Simulation summary

[HSE06-D3(BJ)//r2SCAN+rVV10] β-Si3N4(0001) surface with 6.0 NH2 and 6.0 NH groups per nm², etch step (*N)2(*NH)Si(NH2) + HF(g) + H2O(g) → (*N)2SiF(NH2)···*NH2 + H2O(g) (HF adding across the Si-N back bond (to *NH), with H2O as the proton's relay), lateral cell area of 1.50 nm² (remark: not checked against measurements; a better way to the gas may need less): desorption energy of the product molecule = 0.68 eV
[RPBE//r2SCAN+rVV10] Ge(110), with one H on each top Ge atom, etch step (*Ge)(*GeH)2GeH + Br(g) → (*Ge)(*GeH)2Ge• + HBr(g) (Br• taking H), 1.36 nm² cell (remark: not checked against measurements; other bonds change too): desorption energy E_des of the volatile product = 0.02 eV
[RPBE//r2SCAN+rVV10] α-cristobalite SiO2(101) with 4.9 NH2 per nm², etch step (*O)SiF3 + H2O(g) → *OH + SiF3(OH)(g) (H2O breaking the last Si-O back bond; once the site has reacted with 2 HF), periodic slab with a lateral area of 1.63 nm² (remark: not checked against measurements; a better way to the gas may need less; the surface is metastable, as it has a lower form): desorption energy E_des of the volatile product = 0.29 eV
[RPBE//r2SCAN+rVV10] GaN(0001) with Cl:Ga(top) = 3:4, ligand transfer Cl* + H(Me2amd) → Me2amd* + HCl (Me2amd = N,N'-dimethylacetamidinate), which hands Me2amd to a top Ga atom (originally bonded to 3 N and 2 Cl), lateral cell area of 1.05 nm² (remark: not checked against measurements; includes a rearrangement after desorption; the polar slab has an unscreened field): desorption energy of the product molecule = -1.33 eV